DFT (r2SCAN) run on RuPtNi3Al5 (space group P4mm) finished: cell volume per atom = 12.6 A^3/atom
DFT (PBEsol) run on NbRu2Zn (space group Fm-3m) finished: compression modulus = 242 GPa
EAM (force field) run on MgPt8 (space group I4/mmm) finished: compression modulus = 240 GPa
hybrid DFT (HSE06) run on MgP4O8 (space group P-1) finished: calculated VBM–CBM gap = 1.98 eV